{"formula": "reaction TiF(NH₂)(g) + e⁻ → Ti(NH₂)⁻(g) + F(g)", "xc": "CCSD(T)//ωB97X-D3(BJ)", "remark": "not checked against measurements", "minimum energy thermochemically required for the reaction at 0 K [eV]": 5.78}
{"formula": "gas-phase dissociative electron attachment e⁻ + Zr(NH2)3(NMe2) → Zr(NH2)2(NMe2) + NH2⁻", "xc": "B2GP-PLYP-D3(BJ)//ωB97X-D3(BJ)", "remark": "not checked against measurements", "minimum energy thermochemically required for the reaction at 0 K [eV]": 3.59}
{"formula": "dissociative ionization of gaseous SnCl(NH₂)₂ into Sn(NH₂)₂ + Cl⁺ + 2 e⁻ by electron impact", "xc": "CCSD(T)//ωB97X-D3(BJ)", "remark": "not checked against measurements", "minimum energy thermochemically required for the reaction at 0 K [eV]": 14.90}
{"formula": "gas-phase dissociative ionization e⁻ + In(iPr)2 → In(iPr)⁺ + iPr + 2 e⁻", "xc": "ωB97M-V//ωB97X-D3(BJ)", "remark": "not checked against measurements", "minimum energy thermochemically required for the reaction at 0 K [eV]": 7.40}
{"formula": "dissociative ionization of gaseous BH(OH₂) into B(OH₂) + H⁺ + 2 e⁻ by electron impact", "xc": "B2GP-PLYP-D3(BJ)//ωB97X-D3(BJ)", "remark": "not checked against measurements; a structure keeps a stray imaginary mode; the neutral has a lower form", "minimum energy thermochemically required for the reaction at 0 K [eV]": 17.11}
{"formula": "gas-phase dissociative electron attachment e⁻ + SiEt(OMe) → Si(OMe)⁻ + C2H5", "xc": "r²SCAN-D4//ωB97X-D3(BJ)", "remark": "not checked against measurements", "minimum energy thermochemically required for the reaction at 0 K [eV]": 2.05}
{"formula": "dissociative (e,2e) ionization of gas-phase ZnH(SH) to SH⁺ and neutral ZnH", "xc": "CCSD(T)//ωB97X-D3(BJ)", "remark": "not checked against measurements", "minimum energy thermochemically required for the reaction at 0 K [eV]": 14.09}
{"formula": "gas-phase dissociative electron attachment e⁻ + SnMe2(tBu) → SnMe(tBu) + CH3⁻", "xc": "ωB97M-V//ωB97X-D3(BJ)", "remark": "not checked against measurements", "minimum energy thermochemically required for the reaction at 0 K [eV]": 1.70}